formula, system, theory, H-Cl internuclear distance for the bond formed in going from reactants to products [angstrom], bond order (Mayer) of the H–Cl bond formed on going from reactants to products
reactant adduct in the vapor-phase protolysis step MoOCl3F + HF → MoOCl2F2 + HCl, S = 0, ωB97X-D3(BJ), 2.48, 0.04
intermediate in the formation of SiH(NH2)3 and HCl from SiHCl(NH2)2 and NH3 by vapor-phase protonolysis, "singlet state, with the old H-N and the new Si-N as its only reacting bonds", ωB97X-D3(BJ), 1.83, 0.36